{"compound": "SnTeSe", "space_group": "P3m1", "method": "MACE-MPA-0 (machine-learned potential)", "remark": "doubtful: it includes the strain energy of another functional's geometry", "formation energy [eV per atom]": -0.2}